DFT results

Crystal  Functional  Remark  Result
non-symmetric (2 -1 2)/(3 -7 14) boundary between C11b WSi2 crystallites misoriented by 39°  DFT (r2SCAN)  not checked against measurements; a lower structure may exist  grain boundary energy 2.41 J/m²
WC(40-43) twin GB (WC prototype)  RPBE  not checked against measurements  grain boundary energy 3.348 J/m²
(50-51) twin grain boundary in WC-structure MoP  DFT (r2SCAN)  not checked against measurements; a lower structure may exist; may depend on the cell's size  grain boundary energy 1.478 J/m²; excess volume per area 0.23 Å
non-symmetric (-4 7 -1)/(1 -6 13) boundary between C11b MoSi2 crystallites misoriented by 67°  DFT (r2SCAN)  not checked against measurements  grain boundary energy 2.18 J/m²